Calculated properties

formula, theory, result
Al(CH3CH(CH2)CH3)Br adsorbed on Al-terminated γ-TiAl(110), rev-vdW-DF2, net atoms-in-molecules (AIM) charge of the adsorbate -0.60 e; ΔΦ (after minus before adsorption) at one adsorbate per 1.37 nm² 0.12 eV; highest unscaled harmonic adsorbate frequency ω_max 2993 cm⁻¹
SiHN(C(CH3)(NCH3))(CH3)(ads) on Ir(111), rev-vdW-DF2, net atoms-in-molecules (AIM) charge of the adsorbate 0.97 e; ΔΦ (after minus before adsorption) at one adsorbate per 1.03 nm² -1.89 eV; highest unscaled harmonic adsorbate frequency ω_max 3092 cm⁻¹